1. Pr2Ni2I (Cmcm): r²SCAN+rVV10 EFG tensor eigenvalue Vzz for Ni 2.00 ×10²¹ V/m², EFG asymmetry (Ni) 0.26, absolute value of the nuclear quadrupole coupling constant of nickel 7.85 MHz, Ni NQR frequency ν_NQR (highest line) 3.97 MHz, EFG tensor eigenvalue Vzz for I 12.8 ×10²¹ V/m², EFG asymmetry (I) 0.09
2. CaTa4Se8 (No. 166): r²SCAN EFG tensor eigenvalue Vzz for Ca -1.21 ×10²¹ V/m², EFG asymmetry (Ca) 0.00, absolute value of the nuclear quadrupole coupling constant of calcium 1.19 MHz, Ca NQR frequency ν_NQR (highest line) 0.255 MHz
3. LaNiIrSnP (No. 129): r²SCAN optical dielectric constant (real part, 633 nm) 5.6, dielectric loss factor ε″ at 633 nm wavelength 25
4. LiTlNpSe3 (No. 63), 237Np Mössbauer spectroscopy: r²SCAN+rVV10 δ(Np) relative to NpAl2 -1 mm/s
5. Sr2BiCrO6 (C2/m): r²SCAN+U CBM effective mass 0.70 m0
6. Ca2Ag3 (R-3m): r²SCAN average volume per atom 25.4 Å³ per atom
7. Sc4SnS2 (No. 63): r²SCAN stiffness matrix element C44 43.6 GPa, stiffness matrix element C55 54.9 GPa, stiffness matrix element C66 80.9 GPa
8. Ca2AlTiSi2O9F (No. 1): r²SCAN CBM effective mass 4.30 m0